Calculated properties

Al in Fm-3m, Si on Al's site next to a vacancy of Al, in the lowest form on its migration path by DFT (r2SCAN) (remark: a rival form or path lies close; the same calculation in PBEsol missed its lab check) → relaxation volume -6.7 Å³
MoH₂ + H⁺ + 2e⁻ channel in the electron ionization of gas-phase MoH₃ by CCSD(T)//ωB97X-D3(BJ) (remark: not checked against measurements) → thermochemical threshold energy at 0 K 16.02 eV